{"formula": "M-phase (P21/c) HfO₂ (010) film with 6 layers of metal ions and vacuum on both sides", "case": "each surface carrying 2 added HCl per 26 Å²", "xc": "one-shot HSE06 on r2SCAN+rVV10 orbitals and geometries", "remark": "not checked against measurements; sensitive to the arrangement of H; the k-mesh can miss a band edge", "EA (bulk band edge, mean of both faces) [eV]": 3.43}
{"formula": "free-standing (110) slab of tetragonal (P42/nmc) Hf₀.₅Zr₀.₅O₂ with 6 cation layers", "case": "indices defined for lattice constants 3.6, 3.6, 5.2 Å, hafnium and zirconium occupying alternate planes, double-sided adsorption with 1 HCl per side in a 26 Å² cell", "xc": "HSE06 on r2SCAN+rVV10 geometries", "remark": "not checked against measurements; it may have no barrier to the lower form; sensitive to the arrangement of H; only metastable; the k-mesh can miss a band edge", "EA (bulk band edge, mean of both faces) [eV]": 2.54}